First-principles data

formula	space group	case	method	remark	result	experimental value
AuCu2Li	I-4m2	+1.6% biaxial strain in the (110) plane	vdW-DF3-opt1	-	density of states within about 0.2 eV of the Fermi energy 0.260 states/eV per atom; average Fermi velocity 9.861 10⁵ m/s; strain energy per atom 3.285 meV per atom; average of the two in-plane principal stresses (tension taken as positive) 3.167 GPa	-
Ca2TiS2Se2	I4/mmm	on the lattice of Ca2HfS2Se2	PBEsol	-	density of states within about 0.2 eV of the Fermi energy 0.234 states/eV per atom	-
Al₅Cu₃Ag₂	Cm	-2.4% biaxial strain in the (100) plane	LDA	-	density of states within about 0.2 eV of the Fermi energy 0.226 states/eV per atom	-
CrPt4NiP	P4/mmm	-	r2SCAN	-	density of states within about 0.2 eV of the Fermi energy 0.801 states/eV per atom; spin polarization near the Fermi level 73.13 %; largest on-site spin moment 3.149 μB	-
NiGe₂	C2/m	-1.5% uniaxial strain along [100]	vdW-DF-C09	-	density of states within about 0.2 eV of the Fermi energy 0.331 states/eV per atom	-
VFeCoNi	Pmmm	on the lattice of VFeCoAg	LDA	doubtful	density of states within about 0.2 eV of the Fermi energy 0.675 states/eV per atom; average Fermi velocity 2.543 10⁵ m/s; spin polarization near the Fermi level -79.96 %; largest on-site spin moment 1.924 μB	-
Mn3Si	P63/mmc	on the lattice of Mn3Ge	r2SCAN	-	density of states within about 0.2 eV of the Fermi energy 0.699 states/eV per atom; spin polarization near the Fermi level -27.26 %; largest on-site spin moment 3.509 μB	unstrained Mn3Si (Heusler type, Fm-3m): ordered moment = 0.2 μB (for Mn, Mn II site, approximate)
Cu₈NbTi	P4/m	-	r2SCAN	-	density of states within about 0.2 eV of the Fermi energy 0.562 states/eV per atom	-
Hf3MoC2N2	R-3m	-	PBEsol	doubtful: the k-mesh, or the interpolation on it, may be too coarse	density of states within about 0.2 eV of the Fermi energy 0.283 states/eV per atom	-
ordered W₀.₂₅Mo₀.₇₅N	C2/m	-	PBEsol	-	density of states within about 0.2 eV of the Fermi energy 0.441 states/eV per atom	-
BiCuEu	P6₃/mmc	-	HSE06	-	density of states within about 0.2 eV of the Fermi energy 0.042 states/eV per atom; spin polarization near the Fermi level 86.91 %; largest on-site spin moment 6.717 μB	-
Ir₇Ti	Fm3̄m	-	M11-L	-	density of states within about 0.2 eV of the Fermi energy 0.613 states/eV per atom	-
Cd₄PbTe₅	I4/mmm	-	HSE06	doubtful	density of states within about 0.2 eV of the Fermi energy 0.185 states/eV per atom	-
Pd₃HfSi₄	Pm	-	PBEsol	-	density of states within about 0.2 eV of the Fermi energy 0.338 states/eV per atom	-
HfN	P6₃/mmc	-	LAK	doubtful: the k-mesh, or the interpolation on it, may be too coarse	density of states within about 0.2 eV of the Fermi energy 0.244 states/eV per atom; average Fermi velocity 5.462 10⁵ m/s	-
BaRhCoSn2	P4/nmm	on the lattice of BaRhIrSn2	HISS	doubtful	density of states within about 0.2 eV of the Fermi energy 0.485 states/eV per atom	-
GaNi₆Mn	P6̄m2	-	PBEsol	-	density of states within about 0.2 eV of the Fermi energy 1.147 states/eV per atom; spin polarization near the Fermi level -26.37 %; largest on-site spin moment 3.083 μB	-
Au₂PbBaAs₂	P3̄m1	+1.6% biaxial strain in the (11-20) plane	LAK	-	density of states within about 0.2 eV of the Fermi energy 0.151 states/eV per atom	-
Al₄Pd₂Sc₃	P6̄	on the lattice of Sc3Pd2In4	HISS+SOC	-	density of states within about 0.2 eV of the Fermi energy 0.251 states/eV per atom	-
CuNi₄La₂Si₃	P4̄m2	-	vdW-DF3-opt2	-	density of states within about 0.2 eV of the Fermi energy 0.705 states/eV per atom	-
Ni₇Pt	P6̄m2	+2.4% biaxial strain in the (0001) plane, other dimensions held	r2SCAN+rVV10	-	density of states within about 0.2 eV of the Fermi energy 1.458 states/eV per atom; spin polarization near the Fermi level -78.79 %; largest on-site spin moment 0.866 μB	-
AlNi₄Y₂Ge₃	P4̄m2	-3% uniaxial strain along [100]	r2SCAN	-	density of states within about 0.2 eV of the Fermi energy 0.604 states/eV per atom; strain energy per atom 6.892 meV per atom; stress along the uniaxial loading direction (positive for tension) -4.648 GPa	-
Pd₂Ir	I4/mmm	at 4 GPa	mTASK	-	density of states within about 0.2 eV of the Fermi energy 1.602 states/eV per atom; average Fermi velocity 3.535 10⁵ m/s	-
As	R3̄m	-	LDA	-	density of states within about 0.2 eV of the Fermi energy 0.153 states/eV per atom; average Fermi velocity 6.803 10⁵ m/s	-
TiCoCu	I4mm	+1.6% biaxial strain in the (001) plane	PBEsol	-	density of states within about 0.2 eV of the Fermi energy 0.798 states/eV per atom; average Fermi velocity 2.034 10⁵ m/s; spin polarization near the Fermi level -14.76 %; largest on-site spin moment 0.506 μB; strain energy per atom 4.568 meV per atom; average of the two in-plane principal stresses (tension taken as positive) 3.892 GPa	-
FeLi₄N₂	Immm	-	PBEsol+SOC	-	density of states within about 0.2 eV of the Fermi energy 0.557 states/eV per atom; largest on-site spin moment 2.246 μB; highest atom-resolved orbital moment m_L in absolute value 0.263 μB	-
Ba2CuO3	Immm	-2.4% biaxial strain in the (001) plane	r2SCAN	-	density of states within about 0.2 eV of the Fermi energy 0.117 states/eV per atom; average of the two in-plane principal stresses (tension taken as positive) -4.252 GPa	-
Al₂InZnMg	I4mm	-	PBEsol	-	density of states within about 0.2 eV of the Fermi energy 0.255 states/eV per atom	-
PtCu5	P4/mmm	-	r2SCAN	-	density of states within about 0.2 eV of the Fermi energy 0.320 states/eV per atom	-
NiRuHfSi₂	Cccm	-	r2SCAN	-	density of states within about 0.2 eV of the Fermi energy 0.393 states/eV per atom	-
AuNiRh₂Mg₄	R3̄m	-	r2SCAN	-	density of states within about 0.2 eV of the Fermi energy 0.195 states/eV per atom	-
Ni₂La₃N₃P₂	I4/mmm	-	HSE06	-	density of states within about 0.2 eV of the Fermi energy 0.232 states/eV per atom	-